First-principles data

## ScSi2TaO8 [I-4m2], Sb substituting for Si (site 2 of 2), 1 in 6
r²SCAN results
total spin moment ms of the cell: 0.999 Bohr magnetons
maximum local spin moment: 0.193 Bohr magnetons

## LaAgO2 [R-3m], Ba substituting for La, 1 in 7
GGA-PBE results
total spin moment ms of the cell: 0.992 Bohr magnetons
maximum local spin moment: 0.055 Bohr magnetons